Simulation summary

Calculations on Ge3Pb5 [R3m] with hybrid DFT (HSE06) yield a density of states within about 0.2 eV of the Fermi level of 0.176 states/eV per atom. Calculations on Ta3Ge5As [C2] with optPBE-vdW yield a density of states within about 0.2 eV of the Fermi level of 0.358 states/eV per atom. Calculations on Ti$_7$AlN$_2$ [Fm$\bar{3}$m] with DFT (r2SCAN) yield a density of states within about 0.2 eV of the Fermi level of 0.997 states/eV per atom. With AM05+SOC, we obtain for Zr$_3$TiO [Pm$\bar{3}$m] a density of states within about 0.2 eV of the Fermi level of 0.844 states/eV per atom. Calculations on MoTi$_3$CN [Amm2] with DFT (r2SCAN) yield a density of states within about 0.2 eV of the Fermi level of 0.533 states/eV per atom. With DFT-PBEsol, we obtain for TiPdNiGa [F-43m] a density of states within about 0.2 eV of the Fermi level of 0.825 states/eV per atom, a mean Fermi velocity of 2.959 10⁵ m/s, a shear modulus (Hill average) of 29.60 GPa, a Young's modulus (Hill average) of 84.17 GPa, an elastic constant C11 of 187.9 GPa and an elastic constant C12 of 175.8 GPa. Calculations on Nb$_2$N [R$\bar{3}$m] with DFT (r2SCAN) yield a density of states within about 0.2 eV of the Fermi level of 0.668 states/eV per atom, a mean Fermi velocity of 4.161 10⁵ m/s, a Drude plasma energy (mean over directions) of 5.178 eV, a Drude plasma energy (in the basal plane) of 4.908 eV, a Drude plasma energy (along c) of 5.679 eV and a resistivity times mean free path, ρλ (mean over directions) of 9.066 10⁻¹⁶ Ω m². With DFT-PBEsol, we obtain for V$_4$NiPd [Cmmm] (+1.5% equibiaxial strain in (001)) a density of states within about 0.2 eV of the Fermi level of 1.066 states/eV per atom, an energy relative to the unstrained cell of 2.837 meV/atom and a mean in-plane stress, positive in tension of 2.359 GPa. With DFT (r2SCAN), we obtain for MoRh2Zn [P4/mmm] a density of states within about 0.2 eV of the Fermi level of 0.580 states/eV per atom and a mean Fermi velocity of 5.604 10⁵ m/s. Calculations on MoInZn$_2$ [P4/mmm] with DFT (LDA) yield a density of states within about 0.2 eV of the Fermi level of 0.613 states/eV per atom. With OFR2, we obtain for Be5Co [F-43m] a density of states within about 0.2 eV of the Fermi level of 0.464 states/eV per atom. Calculations on WC-type RuB (-2% equibiaxial strain in (10$\bar{1}$0)) with AM05 yield a density of states within about 0.2 eV of the Fermi level of 0.286 states/eV per atom, a mean Fermi velocity of 6.559 10⁵ m/s, an energy relative to the unstrained cell of 19.07 meV/atom and a mean in-plane stress, positive in tension of -15.60 GPa. Calculations on 1T-SiTe$_2$ [P$\bar{3}$m1] (fixed AsTe$_2$ cell) with r2SCAN+SOC yield a density of states within about 0.2 eV of the Fermi level of 0.571 states/eV per atom. With rMS-RPBEl, we obtain for PtAu$_2$ [C2/m] (under uniaxial strain of +2.4% in the [100] direction) a density of states within about 0.2 eV of the Fermi level of 0.503 states/eV per atom. With DFT (r2SCAN), we obtain for CaMgIn [P4/nmm] (at 1 GPa) a density of states within about 0.2 eV of the Fermi level of 0.398 states/eV per atom. Calculations on TiRhCuGa [F$\bar{4}$3m] (fixed TiRhCuSn cell) with BEEF-vdW yield a density of states within about 0.2 eV of the Fermi level of 0.925 states/eV per atom, a mean Fermi velocity of 2.548 10⁵ m/s and a largest spin moment on one atom of 0.000 μB.